formula & space group & case & functional & remark & result \\
\hline
monoclinic-phase (001) HfO2 on top of a-SiO2 & - & Hf atom (bonded to 6 O at 2.10 to 2.52 Å and 1 Hf at 3.81 Å; 1.9 Å from the defect's centre; 1.4 Å into the monoclinic HfO2 from the interface) at an O vacancy (charge -1; spin moment 1 μB; 1.5 Å into the monoclinic HfO2 from the interface) in a stack & PBEsol ΔSCF on HSE06 geometries & atoms' shifts narrowly missed their lab check; one small model of the interface; the frozen core made Hf's shifts 21% too large in test molecules & initial-state binding-energy shift ΔE_init of Hf 4f w.r.t. the interior average of pristine monoclinic-phase HfO2 -0.25 eV; screening part of the Hf 4f XPS chemical shift, measured from the mean line position within the monoclinic HfO2 with the defect absent -0.74 eV \\
MoSi2(112) surface reaction CO2* → CO* + O* (tetragonal structure, Si-terminated slab, 12.1 at./nm² of preadsorbed O) & - & 1.24 nm² surface supercell & RPBE//rev-vdW-DF2 & the surface itself rearranges; the layer rearranges into a higher form than its reference, and a lower one may exist; the layer has a lower arrangement that the search missed; the barrier may be too high, as the path starts above the reactants' lowest state; may include a further rebuilding of the surface & reverse activation energy relative to the separately adsorbed products 1.28 eV \\
NiSi & Pnma & S migration by the interstitial mechanism, at rest S takes a site of Ni and pushes that atom out, at the highest saddle for diffusion in three dimensions, S next to 3 Ni and 3 Si, host Ni displaced off the lattice sites & DFT-r2SCAN & - & Bader charge on S -1.38 e; S Bader volume 16.0 Å^3 \\
elemental silver & Fm-3m, No. 225 & freestanding nanowire (growth direction [111], diameter 0.56 nm), 10 atoms in one repeat length & DFT-r2SCAN & not checked against measurements; partly reconstructed from the ideal cut & per-atom excess energy E_exc vs. bulk (0 K) 0.865 eV per atom; excess energy per unit nominal surface area at 0 K 1.12 J m⁻² \\
gas-phase dissociative electron attachment e⁻ + AsH2(NMe2) → AsH2 + NMe2⁻ & - & - & B2GP-PLYP-D3(BJ)//ωB97X-D3(BJ) & not checked against measurements & thermochemical threshold at 0 K 1.82 eV \\
bixbyite indium sesquioxide & Ia-3, No. 206 & substitutional C on the O site, charge +2, C1 symmetry, local vibrational mode: the 2nd highest of 3, mainly a stretch of O-C & HSE06 at r²SCAN's lattice & its lab check passed, but had no case like this & harmonic wavenumber 1330 cm-1 \\
F⁻ formation from gas-phase BFCl2⁻ by neutral loss of BCl2 & - & - & ωB97M-V//ωB97X-D3(BJ) & not checked against measurements & fragmentation energy at 0 K 3.92 eV \\
β-Si3N4(0001) with 6.0 NH2 and 6.0 NH per nm² & - & reaction N-SiCl3* + N2H4 → N-SiCl2(NHNH2)* + HCl (co-reactant's ligand exchange; following N-H* + SiCl4 → N-SiCl3* + HCl; the grafted Si is bonded to one NH of the surface), 1.50 nm² cell & r²SCAN+rVV10 & other bonds change too & difference in zero-point energy between the separated products and the separated reactants (products minus reactants) -0.11 eV \\
OH-terminated 4H-SiC(0001) (one OH per surface Si atom) & - & N atom (in C8H26N4Zr; bonded to 2 C and Zr; one of 2 alike) of reacted Zr(NMe2)4 (turned into C8H26N4Zr (with H2 from the slab, on O)), adsorbate coverage of 1.02 per nm² & HSE06 ΔSCF on r²SCAN+rVV10 geometries & its lab check passed, but had no case like this; an idealized termination; other products may be lower & N 1s core-level binding energy (CLBE, from the surface's pre-adsorption vacuum level, aligned to one measured peak) 402.51 eV \\
wurtzite GaN & P63mc & F on N's site, charge +2, no free-carrier scattering, 1e20 defects/cm³, averaged over directions & r²SCAN + T-matrix and Boltzmann transport & this method missed its lab check on dopants that give free carriers; the defect's scattering is probably a little low & lattice thermal conductivity κ_L at 200 K 180 W/(m K); lattice thermal conductivity κ_L at 400 K 89.8 W/(m K); lattice thermal conductivity κ_L at 600 K 63.2 W/(m K) \\
Pca2_1 HfO2 (001) slab in vacuum (8 cation layers) & - & bulk polarization along c, both surfaces with 2 H2O adsorbed apiece per 26 Å² cell, surface polarity assigned as cleaved & r²SCAN+rVV10 & not checked against measurements; the film left that phase as it relaxed, and what it became depends on the search & average Bader charge on the cations of cation plane 1, counting from the surface with positive polarization charge 2.68 e; average Bader charge on the cations of cation plane 2, counting from the surface with positive polarization charge 2.66 e; average Bader charge on the cations of cation plane 3, counting from the surface with positive polarization charge 2.65 e; average Bader charge on the cations of cation plane 4, counting from the surface with positive polarization charge 2.65 e; average Bader charge on the cations of cation plane 5, counting from the surface with positive polarization charge 2.65 e; average Bader charge on the cations of cation plane 6, counting from the surface with positive polarization charge 2.65 e \\
Si-H bond cleavage in Si(GeH3)(OH)2-H (SiGe cluster model) by aqueous OH⁻ & - & associative attack at 1 molar etchant, with 3 more water molecules included explicitly & LC-ωPBE-D3(BJ)/SMD//B3LYP-D4 & this method missed its lab check & ΔG‡(25 °C, largest rise from reactants or any earlier minimum) 49.6 kJ/mol; log10(k_Eyring/s⁻¹) per bond at 25 °C with 1 mol/L etchant 4.1 \\
bare Ru(0001) & - & reaction HfCl4 → HfCl3* + Cl* at a full inhibitor layer of butylamine (bound by BuNH2 → C4H10N* + ½ H2; 2.5 per nm²), 1.57 nm² cell & r²SCAN+rVV10 & not checked against measurements; the inhibitors move aside, over an unknown barrier & TS energy relative to separated reactants -2.00 eV; change in transition-state energy due to the inhibitor (inhibited − uninhibited, most favorable site on each) 0.82 eV; reaction energy from the separated reactants to the adsorbed products -2.40 eV \\
rutile germanium oxide & P4_2/mnm, No. 136 & substitutional N on the O site, most stable configuration of each charge state & DFT-HSE06 & not checked against measurements & (-/0) thermodynamic transition level above the valence band edge 2.24 eV; pressure coefficient of the (0/-1) transition level relative to the valence band maximum 5 meV/GPa; pressure coefficient of the (0/-1) transition level relative to the conduction band, as depth below the CBM 48 meV/GPa \\
gas-phase reaction Ta(N(CH3)2)5 → TaH(N(CH3)2)4 + CH3NCH2 & - & - & optB88-vdW//PBE0-D3(BJ) & the same calculation in ωB97M-V missed its lab check on main-group barriers; the saddle lies below the separated products & ΔH‡(298 K), single step 142.9 kJ/mol \\
CCCH2O* + O* → CCCHO* + OH* on Cu(111) & - & - & rev-vdW-DF2 & - & C-H bond length in the transition state (breaking bond) 1.33 Å; r(H···O) of the newly forming bond in the transition structure 1.32 Å; magnitude of the TS imaginary frequency with the slab atoms held fixed 1341 cm-1; net Bader charge of the adsorbate at the transition state -1.79 e; change in forward activation energy on including zero-point energy -0.14 eV \\